monoclinic CdHgGa2Al2Te8 [C2]; DFT-r2SCAN (remark: doubtful: it includes the strain energy of another functional's geometry); mixing energy relative to HgGaAlTe4 and CdGaAlTe4 in the I-4 structure -0.012 meV/atom